Computed values

Task: estimate the DFT-HSE06 result for BaPd<sub>2</sub>Sn<sub>2</sub> (C2/m) (uniaxially strained by +1.6% along [100]).
Answer: computed energy gap 0.0 eV